Calculated properties

1. orthorhombic ClCsO4: r²SCAN shear modulus 5 GPa, Young's modulus 14 GPa
2. Mn2RaSb2 [I4/mmm]: r²SCAN shear modulus 22 GPa, Young's modulus 56 GPa
3. Fe4Pt [I4/m]: r²SCAN shear modulus 85 GPa, Young's modulus 223 GPa
4. Ni8PdS8 [Fm-3m]: r²SCAN shear modulus 27 GPa, Young's modulus 75 GPa
5. Y2Co2Al [Immm]: r²SCAN shear modulus 36 GPa, Young's modulus 95 GPa
6. AcTaO4 [Cmc21]: r²SCAN shear modulus 72 GPa, Young's modulus 186 GPa
7. Mo3Si4 [I4/mmm]: r²SCAN shear modulus 79 GPa, Young's modulus 213 GPa
8. C4NiSc3 [Immm]: r²SCAN shear modulus 132 GPa, Young's modulus 320 GPa
9. B2Ba2O6Sr [C2/m]: r²SCAN shear modulus 34 GPa, Young's modulus 90 GPa
10. KLi2Sb [Pmmn]: r²SCAN+rVV10 shear modulus 13 GPa, Young's modulus 31 GPa
11. D022-MgAl3 [I4/mmm]: GGA-PBEsol shear modulus 34 GPa, Young's modulus 88 GPa
12. BeNaP [P63/mmc]: r²SCAN shear modulus 43 GPa, Young's modulus 103 GPa
13. CuGa3As2Te2 [P-4m2]: r²SCAN+rVV10 shear modulus 36 GPa, Young's modulus 91 GPa
14. L10 AlMn: r²SCAN shear modulus 83 GPa, Young's modulus 193 GPa
15. Ge2SrZn [Cmcm]: r²SCAN shear modulus 31 GPa, Young's modulus 79 GPa
16. Bi3ScO6 [R-3]: r²SCAN shear modulus 44 GPa, Young's modulus 113 GPa